At the r²SCAN level, orthorhombic W3Rh5 in Amm2, No. 38 shows an elastic constant C44 of 144 GPa, an elastic constant C55 of 146 GPa and an elastic constant C66 of 137 GPa.